Formula & Case & Method & Remark & Surface energy σ (mean of both faces, relative to the crystal and free O2 at 0 K) [J m-2] & E_form from bulk monoclinic P21/c and free molecular O₂ at 0 K [meV per cation] & E_rel of the parent crystal (reference: bulk monoclinic P21/c) [meV per cation] & Surface peroxide formation energy E_f per extra O atom (bare slab reference, O₂ reservoir, negative if favorable) [eV] & Size of the vacuum-level shift from one face to the other [eV] \\
\hline
free-standing (110) slab of polar orthorhombic (Pca21) HfO₂ with 8 cation layers & polar axis [001], 3 added O (peroxo) per side per 36 Å² cell & PBEsol on r2SCAN+rVV10 geometries & not checked against measurements & 2.11 & 661.3 & 60.0 & 0.326 & 0.40 \\